- gaseous WSCl3⁻, triplet, anion of: trichlorosulfidotungsten: B2GP-PLYP-D3(BJ)//ωB97X-D3(BJ) (remark: the singlet is spin-contaminated, so the true gap is probably about twice this) singlet–triplet splitting ΔEST (singlet minus triplet, no ZPE) 0.26 eV
- gaseous NbF2Cl2⁻, triplet, anion of: dichlorodifluoroniobium: B2GP-PLYP-D3(BJ)//ωB97X-D3(BJ) (remark: the singlet is spin-contaminated, so the true gap may differ much; a ground state's spin is unsure) singlet–triplet splitting ΔEST (singlet minus triplet, no ZPE) 0.10 eV
- gaseous MoOCl(OiPr), name: chloro(isopropoxo)oxomolybdenum: B2GP-PLYP-D3(BJ)//ωB97X-D3(BJ) (remark: the singlet is spin-contaminated, so the true gap may differ much) singlet–triplet splitting ΔEST (singlet minus triplet, no ZPE) 0.20 eV
- gaseous Re(OH)4⁻, triplet, anion of: tetrahydroxorhenium: PBE0-D3(BJ)//ωB97X-D3(BJ) (remark: the singlet is spin-contaminated, so the true gap is probably about twice this; a ground state's spin is unsure) singlet–triplet splitting ΔEST (singlet minus triplet, no ZPE) 0.26 eV
- gaseous TiCp2Me⁻, triplet, anion of: bis(cyclopentadienyl)(methyl)titanium: r2SCAN-D4//ωB97X-D3(BJ) (remark: the singlet is spin-contaminated, so the true gap may differ much) singlet–triplet splitting ΔEST (singlet minus triplet, no ZPE) 0.14 eV
- gaseous SeH⁺, triplet, cation of: selenium monohydride: ωB97M-V//ωB97X-D3(BJ) (remark: the singlet is spin-contaminated, so the true gap is probably about twice this) singlet–triplet splitting ΔEST (singlet minus triplet, no ZPE) 0.44 eV
- gaseous Ge2, name: digermanium: ωB97M-V//ωB97X-D3(BJ) (remark: the singlet is spin-contaminated, so the true gap is probably about twice this) singlet–triplet splitting ΔEST (singlet minus triplet, no ZPE) 0.18 eV
- gaseous TiH3⁻, triplet, anion of: titanium trihydride: r2SCAN-D4//ωB97X-D3(BJ) (remark: the singlet is spin-contaminated, so the true gap is probably about twice this) singlet–triplet splitting ΔEST (singlet minus triplet, no ZPE) 0.27 eV
- gaseous ScI, name: scandium monoiodide: ωB97M-V//ωB97X-D3(BJ) (remark: the singlet is spin-contaminated, so the true gap may differ much; a ground state's spin is unsure) singlet–triplet splitting ΔEST (singlet minus triplet, no ZPE) -0.03 eV
- gaseous W(CO)2(NH3), name: amminedicarbonyltungsten: ωB97M-V//ωB97X-D3(BJ) singlet–triplet splitting ΔEST (singlet minus triplet, no ZPE) 0.29 eV
- gaseous WCl2(OH)⁻, triplet, anion of: dichloro(hydroxo)tungsten: B2GP-PLYP-D3(BJ)//ωB97X-D3(BJ) (remark: the singlet is spin-contaminated, so the true gap is probably about twice this; a ground state's spin is unsure) singlet–triplet splitting ΔEST (singlet minus triplet, no ZPE) 0.39 eV
- gaseous Si(NMe2)⁻, triplet, anion of: (dimethylamido)silicon: PBE0-D3(BJ)//ωB97X-D3(BJ) (remark: the singlet is spin-contaminated, so the true gap may differ much; a ground state's spin is unsure) singlet–triplet splitting ΔEST (singlet minus triplet, no ZPE) 0.10 eV
- gaseous TaO⁺, triplet, cation of: tantalum monoxide: ωB97M-V//ωB97X-D3(BJ) (remark: the singlet is spin-contaminated, so the true gap is probably about twice this) singlet–triplet splitting ΔEST (singlet minus triplet, no ZPE) 0.09 eV
- gaseous Se(SiMe3)⁺, triplet, cation of: (trimethylsilyl)selenium: ωB97M-V//ωB97X-D3(BJ) (remark: the singlet is spin-contaminated, so the true gap is probably about twice this) singlet–triplet splitting ΔEST (singlet minus triplet, no ZPE) 0.39 eV
- gaseous Ge(OH)⁻, triplet, anion of: hydroxogermanium: B2GP-PLYP-D3(BJ)//ωB97X-D3(BJ) (remark: the singlet is spin-contaminated, so the true gap is probably about twice this) singlet–triplet splitting ΔEST (singlet minus triplet, no ZPE) 0.20 eV
- gaseous WOCl⁻, triplet, anion of: chlorooxotungsten: PBE0-D3(BJ)//ωB97X-D3(BJ) (remark: the singlet is spin-contaminated, so the true gap is probably about twice this; a ground state's spin is unsure) singlet–triplet splitting ΔEST (singlet minus triplet, no ZPE) 0.26 eV
- gaseous NiF(dmamp), name: (1-dimethylamino-2-methyl-2-propoxo)fluoronickel: B2GP-PLYP-D3(BJ)//ωB97X-D3(BJ) (remark: the singlet is spin-contaminated, so the true gap may differ much) singlet–triplet splitting ΔEST (singlet minus triplet, no ZPE) 0.50 eV
- gaseous MoOCl⁺, triplet, cation of: chlorooxomolybdenum: ωB97M-V//ωB97X-D3(BJ) (remark: the singlet is spin-contaminated, so the true gap is probably about twice this) singlet–triplet splitting ΔEST (singlet minus triplet, no ZPE) 0.34 eV
- gaseous Mo(O)Me⁻, triplet, anion of: methyloxomolybdenum: B2GP-PLYP-D3(BJ)//ωB97X-D3(BJ) (remark: the singlet is spin-contaminated, so the true gap is probably about twice this; a ground state's spin is unsure; spin-contaminated) singlet–triplet splitting ΔEST (singlet minus triplet, no ZPE) 0.26 eV
- gaseous Ti(OtBu)⁺, triplet, rearranged, cation of: (tert-butoxo)titanium: ωB97M-V//ωB97X-D3(BJ) (remark: the singlet is spin-contaminated, so the true gap is probably about twice this) singlet–triplet splitting ΔEST (singlet minus triplet, no ZPE) 0.33 eV
- gaseous NiMe2, name: dimethylnickel: ωB97M-V//ωB97X-D3(BJ) (remark: a ground state's spin is unsure) singlet–triplet splitting ΔEST (singlet minus triplet, no ZPE) 0.12 eV
- gaseous VCp2⁺, triplet, cation of: bis(cyclopentadienyl)vanadium: B2GP-PLYP-D3(BJ)//ωB97X-D3(BJ) (remark: the singlet is spin-contaminated, so the true gap is probably about twice this) singlet–triplet splitting ΔEST (singlet minus triplet, no ZPE) 0.34 eV
- gaseous Si(CF3)⁻, triplet, anion of: (trifluoromethyl)silicon: r2SCAN-D4//ωB97X-D3(BJ) (remark: the singlet is spin-contaminated, so the true gap is probably about twice this) singlet–triplet splitting ΔEST (singlet minus triplet, no ZPE) 0.18 eV
- gaseous Ir(NH2), name: amidoiridium: ωB97M-V//ωB97X-D3(BJ) (remark: the singlet is spin-contaminated, so the true gap is probably about twice this) singlet–triplet splitting ΔEST (singlet minus triplet, no ZPE) 0.29 eV
- gaseous Nb(NtBu)H2⁻, triplet, anion of: (tert-butylimido)dihydridoniobium: B2GP-PLYP-D3(BJ)//ωB97X-D3(BJ) (remark: the singlet is spin-contaminated, so the true gap is probably about twice this) singlet–triplet splitting ΔEST (singlet minus triplet, no ZPE) 0.17 eV
- gaseous MoCpBr2⁻, triplet, anion of: dibromo(cyclopentadienyl)molybdenum: ωB97M-V//ωB97X-D3(BJ) (remark: the singlet is spin-contaminated, so the true gap may differ much) singlet–triplet splitting ΔEST (singlet minus triplet, no ZPE) 0.31 eV
- gaseous IrMeF3⁻, triplet, anion of: trifluoro(methyl)iridium: r2SCAN-D4//ωB97X-D3(BJ) (remark: the singlet is spin-contaminated, so the true gap is probably about twice this) singlet–triplet splitting ΔEST (singlet minus triplet, no ZPE) 0.36 eV
- gaseous CF⁻, triplet, anion of: carbon monofluoride: B2GP-PLYP-D3(BJ)//ωB97X-D3(BJ) (remark: the singlet is spin-contaminated, so the true gap is probably about twice this) singlet–triplet splitting ΔEST (singlet minus triplet, no ZPE) 0.37 eV
- gaseous ZrCl2, name: zirconium dichloride: B2GP-PLYP-D3(BJ)//ωB97X-D3(BJ) (remark: the singlet is spin-contaminated, so the true gap is probably about twice this) singlet–triplet splitting ΔEST (singlet minus triplet, no ZPE) 0.15 eV
- gaseous Sn(NH2)⁻, triplet, anion of: amidotin: r2SCAN-D4//ωB97X-D3(BJ) (remark: the singlet is spin-contaminated, so the true gap is probably about twice this) singlet–triplet splitting ΔEST (singlet minus triplet, no ZPE) 0.17 eV
- gaseous CCl⁻, triplet, anion of: chloromethylidyne radical: ωB97M-V//ωB97X-D3(BJ) (remark: the singlet is spin-contaminated, so the true gap is probably about twice this) singlet–triplet splitting ΔEST (singlet minus triplet, no ZPE) 0.50 eV
- gaseous NiCl2(NMe3), name: dichloro(trimethylamine)nickel: r2SCAN-D4//ωB97X-D3(BJ) (remark: the singlet is spin-contaminated, so the true gap is probably about twice this) singlet–triplet splitting ΔEST (singlet minus triplet, no ZPE) 0.44 eV